1. O_i point defect near the interface of a-Al2O3 on a-In3GaZn2O8, 2.4 Å into the amorphous In3GaZn2O8 from interface 1, bonded to 2 Ga + 1 O at charge +2, bonded to 2 Ga + 1 Zn at charge -2: TASK (remark: one site in one model; a metastable level in HSE06; the glass itself may hold the carrier; the defect moves or rebonds away from this site; its depth differs with its charge; the same calculation in HSE06 missed its lab check) defect level (0/-1) above E_V of a-In3GaZn2O8 0.56 eV
2. O_i point defect near the interface of a-HfO2 on a-In3GaZn2O8, 4.3 Å into the amorphous In3GaZn2O8 from interface 2, bonded to 1 In + 2 O at charge +2, bonded to 3 In + 1 Zn at charge -2: HSE06 (remark: one site in one model; a metastable level; the glass itself may hold the carrier; its depth differs with its charge; this method missed its lab check) defect level (+1/0) above E_V of a-In3GaZn2O8 0.32 eV, (+1/0) charge transition level below the CBM of amorphous In3GaZn2O8 1.95 eV, defect level (+1/0) above E_V of a-HfO2 0.45 eV, (+1/0) charge transition level below the CBM of amorphous HfO2 5.10 eV